{"formula": "a shorted capacitor of wurtzite AlN (0001) between Pt(111) electrodes", "case": "8 cation planes thick, fcc Pt strained to fit the film, abrupt single-domain model, with 1 N removed and 1 O added for each outermost cation at its top interface, polarized away from the top interface, at the interface that the polarization points away from", "xc": "r²SCAN+rVV10", "remark": "not checked against measurements; an electrode reconstructed", "areal density of contacts from the film's Al to the electrode's Pt [per nm²]": 4.0, "shortest length of contacts from the film's Al to the electrode's Pt [Å]": 2.64, "mean length of contacts from the film's Al to the electrode's Pt [Å]": 2.64}